First-principles data

According to DD-PBE0 on HSE06 geometries, Al on Si's site next to Pt on Si's site in diamond cubic Si [Fd-3m] (charge 0, spin 1/2, about C1 symmetry, nucleus: Si with 1 Pt at 2.34 Å and 3 Si at 2.34 to 2.39 Å, 4.02 Å from the atom with the most spin) has a net spin on the atom (in its Voronoi cell) of 0.079 electrons.

According to r2SCAN on HSE06 geometries, a defect pair of a vacant carbon site and a magnesium substitutional on silicon in 4H-SiC [P6_3mc] (4H polytype, charge -1, spin 1/2, on the hexagonal site of C and the quasi-cubic site of Si, about Cs symmetry, nucleus: C with 4 Si at 1.87 to 1.90 Å, 4.88 Å from the atom with the most spin, mean of 2 alike) has a net spin on the atom (in its Voronoi cell) of 0.031 electrons.